DFT results

We ran r2SCAN meta-GGA on the Cl_O-Cl_O associate in α-Al2O3 (q = 0) (remark: such values missed their lab check, which had only other elements) and found that its initial-state Al 2p binding-energy shift from the perfect crystal (one atom 1.6 Å from the defect's centre) is -1.72 eV, its initial-state Al 2p binding-energy shift from the perfect crystal (one atom 2.6 Å from the defect's centre) is 0.34 eV, its initial-state Al 2p binding-energy shift from the perfect crystal (one atom 2.7 Å from the defect's centre) is 0.24 eV, its initial-state Al 2p binding-energy shift from the perfect crystal (one atom 3.0 Å from the defect's centre) is 0.13 eV, its initial-state Al 2p binding-energy shift from the perfect crystal (one atom 3.3 Å from the defect's centre) is 0.30 eV and its initial-state Al 2p binding-energy shift from the perfect crystal (one atom 3.6 Å from the defect's centre) is 0.17 eV.
We ran r2SCAN meta-GGA on interstitial H next to interstitial H in wurtzite AlN (space group P63mc) (charge 0) (remark: such values missed their lab check, which had only other elements) and found that its initial-state Al 2p binding-energy shift from the perfect crystal (mean over 3 atoms 1.9 Å from the defect's centre) is 0.23 eV, its initial-state Al 2p binding-energy shift from the perfect crystal (mean over 3 atoms 2.6 Å from the defect's centre) is 0.10 eV and its initial-state Al 2p binding-energy shift from the perfect crystal (mean over 2 atoms 3.7 Å from the defect's centre) is -0.07 eV.